Crystal; Space group; Method; Remark; Total magnetic moment per atom [μ_B/atom]
ScAuAl2; Cmcm; DFT (r2SCAN); -; 0.00
Li2SnSiS4; I-42m; r2SCANh; -; 0.00
gadolinium tungstate; Pbcn; r2SCAN+U; the magnetic order is undecided; 0.00
Mg4Te3Se; Pmm2; r2SCAN+rVV10; -; 0.00
Na3Cu3P2; R-3m; DFT (r2SCAN); -; 0.00
Li5ReN4; Pmmn; r2SCAN+rVV10; -; 0.00
CaCe2N3; P6_3/mmc; DFT (r2SCAN); the magnetic order is undecided; 0.00
NiAs-type PtSn; P63/mmc; DFT (r2SCAN); -; 0.00
Bi3InS6; R3m; HSE06+D3; -; 0.00
AgCd2AlS4; Pmn21; hybrid DFT (HSE06); -; 0.00
In5Bi2Te; Cm; r2SCAN+rVV10; -; 0.00
La3Au2N; Cmcm; DFT (PBEsol); -; 0.00
Er2O2Te; I4/mmm; DFT (r2SCAN); 4f moments left out; 0.00
CsCl-type IrGa; Pm-3m; DFT (r2SCAN); -; 0.00
diboron tetrafluoride; P2_1/c; rev-vdW-DF2; -; 0.00
SrAu2SiSe4; C222_1; r2SCAN+rVV10; -; 0.00
Sc3Bi2Te; C2/m; r2SCAN+rVV10; -; 0.00
Ag2V2O7; P-1; r2SCANh; -; 0.00
B2 LaMg; Pm-3m; DFT (r2SCAN); -; 0.00
LiLuTe2; P3m1; DFT (r2SCAN); -; 0.00
Ho4NiGa12; Im-3m; DFT (r2SCAN); 4f moments left out; 0.00
CaBi2; C2/m; r2SCAN+rVV10; -; 0.00
V2WCr3; Cmmm; DFT (r2SCAN); -; 0.00
CaGaP; Pnma; hybrid DFT (HSE06); -; 0.00